Calculated properties

Formula	Symmetry	Case	Functional	Remark	Result
MgHgZnTe3	Cm	-	LDA	doubtful: it includes the strain energy of another functional's geometry	energy of formation -0.44 eV per atom
RbSb	P2_12_12_1	(001)-oriented surface, 12.7 Å film	PBEsol	-	surface energy 0.16 J/m²
Pd4Cu3Ga2	-	(10-10) film, about 7 Å thick (on the ordered crystal's own axes), with Mn for the outermost Cu	HSE06	-	density of states within about 0.2 eV of the Fermi level 0.298 states/eV per atom; largest spin moment on one atom 4.468 μB
SnGe3S2Te2	Pm	Se atom occupying a S lattice site (SeS) (5-fold site), 1 in 8	r2SCAN	-	substitution energy 0.02 eV
CsNa2H3	Immm	Li atom occupying a Na lattice site (LiNa), 1 in 18	PBEsol	-	substitution energy -0.22 eV
ordered LaAl0.75Ga0.25	C2/m	-	PBEsol	-	density of states within about 0.4 eV of the Fermi level 0.672 states/eV per atom; shear modulus (Hill average) 34.61 GPa; Young's modulus (Hill average) 86.35 GPa; highest zone-centre vibration of the computed cell 315.0 cm⁻¹; energy of mixing from LaAl and LaGa in the Cmcm structure 9.862 meV/atom; Poisson's ratio (Hill average) 0.247
PtTa2S6	C2/m	-	rVV10	-	density of states within about 0.4 eV of the Fermi level 0.130 states/eV per atom
3R-copper indium oxide	-	W atom occupying a Cu lattice site (WCu), 1 in 7	vdW-DF-cx+U	doubtful	net spin moment of the cell 1.002 μB
Ca2CrNbO6	P2_1/c	-	HSE06	not the ground state	calculated widest gap near the Fermi level 3.518 eV; calculated gap between filled and empty levels 3.518 eV; largest spin moment on one atom 2.571 μB
Ni3Sn	P6_3/mmc	Co atom occupying a Sn lattice site (CoSn), 1 in 6	r2SCAN-L	-	density of states within about 0.4 eV of the Fermi level 0.992 states/eV per atom; spin polarisation near the Fermi level -23.85 %; net spin moment of the cell 3.962 μB; largest spin moment on one atom 1.988 μB
NbSn3S7Se	P3m1	-	TM	-	density of states within about 0.4 eV of the Fermi level 0.202 states/eV per atom
ordered Ga0.5Al0.5N	Pna2_1	(010)-oriented surface, 6.3 Å film	PBEsol	-	electron affinity 3.59 eV
Y2Au3Ge	Pmm2	-	vdW-DF2	-	density of states within about 0.4 eV of the Fermi level 0.491 states/eV per atom
double perovskite strontium aluminum tantalate	Fm-3m	Ir atom occupying a Ta lattice site (IrTa), 1 in 4	LDA	-	net spin moment of the cell 2 μB; largest spin moment on one atom 1.025 μB
Be3Zn3Si5GeAs12	P1	-	PBEsol	doubtful	mean electron mass 0.35 electron masses
Pd20Zn3Cd	I4/mmm	-	PBEsol	-	volume 14.5 Å³ per atom
ordered W0.25Mo0.75	Pm-3n	neutral H interstitial (H_i), 32-atom cell, W-rich	HSE06	doubtful: it includes the strain energy of another functional's geometry	defect formation energy 0.20 eV
Ti4Co7Ge6	Im-3m	Si atom occupying a Ge lattice site (SiGe), 1 in 12	HSE06	-	substitution energy -0.70 eV
PtCu2Ni4	P-1	-	r2SCAN+rVV10	doubtful: it includes the strain energy of another functional's geometry	energy of formation -0.01 eV per atom
In5NP4	Cm	neutral missing In atom (VIn) (site 2 of 5), 30-atom cell	M08-SO	doubtful	calculated gap between filled and empty levels 0.000 eV; net spin moment of the cell 0.500 μB; largest spin moment on one atom 0.111 μB
ZrFeRhGa	F-43m	(110)-oriented surface, 4.3 Å film	MACE-MPA-0 (machine-learned potential)	-	surface energy 1.56 J/m²
Cs2ZnSnSe4	I-42m	-	GAM	-	hole mass (harmonic mean over directions) 0.736 m_e
Sr2CuNi3P4	P-4m2	neutral missing P atom (VP) (site 1 of 3), 30-atom cell, from the pure elements	PBEsol	-	defect formation energy 1.55 eV
Ca4PdAg	P4/mcc	Zn atom occupying a Pd lattice site (ZnPd), 1 in 4	HSE06	-	substitution energy 1.34 eV